Computed values

When gaseous SnOI (name: iodooxotin) is calculated with ωB97X-D3(BJ), the interatomic distance d(Sn-O) is 1.972 Å, the interatomic distance d(Sn-I) is 2.667 Å and the I–Sn–O angle is 91 degrees.

When the initial uptake of (cyclopentadienyl)tris(dimethylamido)hafnium after the inhibitor acetylacetone (enol) (100 Pa; a layer with a one-molecule gap in each cell wherever it stays) on bare Cu(111) surface relative to amorphous HfO2 with 6.7 OH nm⁻² (partial pressure of the precursor: 10 Pa) is calculated with transition-state theory on optB88-vdW//r2SCAN+rVV10 (no better than guessing on published processes) (remark: r2SCAN+rVV10 missed its lab check on sticking probabilities; first steps on ideal surfaces, not a film's selectivity; one patch of a glass that a learned potential made; this approach missed its lab check on selectivity; uptake on Cu(111) is rough; uptake on HfO2 is rough), the log10[uptake rate on Cu(111) / uptake rate on HfO2] at 150 °C is 14.2, the log10[uptake rate on Cu(111) / uptake rate on HfO2] at 250 °C is 12.4 and the log10[uptake rate on Cu(111) / uptake rate on HfO2] at 350 °C is 10.8.